Formula	Symmetry	Method	Remark	Mixing enthalpy with respect to I4/m Cr₄Al and I4/m Cr₄In [meV atom⁻¹]
ordered Cr₄Al₀.₅In₀.₅	P1̄	rev-vdW-DF2	not the ground state; doubtful: it includes the strain energy of another functional's geometry	15.26